DFT results

Cu3NiV4O14 [P1]
functional: r2SCAN meta-GGA
remark: doubtful: two programs disagree under PBEsol
energy of mixing from Cu2V2O7 and Ni2V2O7 in the C2/c structure: 0.676 meV/atom